Compound  Space group  Theory  Result
TlLuP2S6  P21  r²SCAN shifted to the HSE06 gap  refractive index at long wavelengths 2.45; electronic permittivity 5.98; refractive index at 589 nm 2.58; birefringence at long wavelengths 0.077; birefringence at 589 nm 0.082; Abbe number 14
Ru(HF2)F3  C2/c, monoclinic  r²SCAN+rVV10 shifted to the HSE06 gap  refractive index at long wavelengths 1.72; electronic permittivity 2.94; refractive index at 589 nm 1.76; birefringence at long wavelengths 0.230; birefringence at 589 nm 0.269; Abbe number 20
LiTl2MoCl6  R-3m  r²SCAN+U+rVV10 shifted to the HSE06 gap  refractive index at long wavelengths 2.06; electronic permittivity 4.25; refractive index at 589 nm 2.13; birefringence at long wavelengths 0.013; birefringence at 589 nm 0.016; Abbe number 20
Sr2Ca2Sb2S  I4/mmm, tetragonal  r²SCAN+rVV10 shifted to the HSE06 gap  refractive index at long wavelengths 2.82; electronic permittivity 7.96; refractive index at 589 nm 3.48; birefringence at long wavelengths 0.118; birefringence at 589 nm 0.235; onset of direct absorption at 1 per μm 1.69 eV
GaVF4  C2/c, monoclinic  r²SCAN+U shifted to the HSE06 gap  refractive index at long wavelengths 1.83; electronic permittivity 3.33; refractive index at 589 nm 1.94; birefringence at long wavelengths 0.071; birefringence at 589 nm 0.117; onset of direct absorption at 1 per μm 2.56 eV
RbCu2Br3  Cmcm  r²SCAN+rVV10 shifted to the HSE06 gap  refractive index at long wavelengths 1.88; electronic permittivity 3.55; refractive index at 589 nm 1.93; birefringence at long wavelengths 0.008; birefringence at 589 nm 0.010; Abbe number 26
La2CdB10O19  C2  r²SCAN shifted to the HSE06 gap  refractive index at long wavelengths 1.70; electronic permittivity 2.90; refractive index at 589 nm 1.72; birefringence at long wavelengths 0.058; birefringence at 589 nm 0.061; Abbe number 68
HoI2Cl  C2/m  r²SCAN+rVV10 shifted to the HSE06 gap  refractive index at long wavelengths 1.96; electronic permittivity 3.83; refractive index at 589 nm 2.02; birefringence at long wavelengths 0.097; birefringence at 589 nm 0.117; Abbe number 20
SrMnPoO6  P312, trigonal  r²SCAN shifted to the HSE06 gap  refractive index at long wavelengths 2.13; electronic permittivity 4.52; refractive index at 589 nm 2.23; birefringence at long wavelengths 0.206; birefringence at 589 nm 0.254; Abbe number 14
natrochalcite-type NaCo2Mo2O10H3  -  r²SCAN+U shifted to the HSE06 gap  refractive index at long wavelengths 1.98; electronic permittivity 3.92; refractive index at 589 nm 2.04; birefringence at long wavelengths 0.103; birefringence at 589 nm 0.114; Abbe number 24
CsTl3Se2  C2/m, monoclinic  r²SCAN+rVV10 shifted to the HSE06 gap  refractive index at long wavelengths 2.93; electronic permittivity 8.61; refractive index at 589 nm 3.67; birefringence at long wavelengths 0.244; birefringence at 589 nm 0.486; onset of direct absorption at 1 per μm 1.64 eV
C14H14F3NO2  P-1, triclinic  r²SCAN+rVV10 shifted to the HSE06 gap  refractive index at long wavelengths 1.66; electronic permittivity 2.77; refractive index at 589 nm 1.69; birefringence at long wavelengths 0.149; birefringence at 589 nm 0.165; Abbe number 35
KPuSn2F8  P-1, triclinic  r²SCAN shifted to the HSE06 gap  refractive index at long wavelengths 1.59; electronic permittivity 2.54; refractive index at 589 nm 1.61; birefringence at long wavelengths 0.047; birefringence at 589 nm 0.053; Abbe number 47
LiCa2HgF8  P-1, triclinic  r²SCAN shifted to the HSE06 gap  refractive index at long wavelengths 1.74; electronic permittivity 3.04; refractive index at 589 nm 1.87; birefringence at long wavelengths 0.393; birefringence at 589 nm 0.739; onset of direct absorption at 1 per μm 1.93 eV
YSc2In3Se6  C2/m, monoclinic  r²SCAN+rVV10 shifted to the HSE06 gap  refractive index at long wavelengths 3.11; electronic permittivity 9.69; refractive index at 589 nm 3.80; birefringence at long wavelengths 0.265; birefringence at 589 nm 0.602; onset of direct absorption at 1 per μm 1.72 eV
InGeF3  Cm  r²SCAN+rVV10 shifted to the HSE06 gap  refractive index at long wavelengths 1.84; electronic permittivity 3.40; refractive index at 589 nm 1.91; birefringence at long wavelengths 0.091; birefringence at 589 nm 0.112; Abbe number 17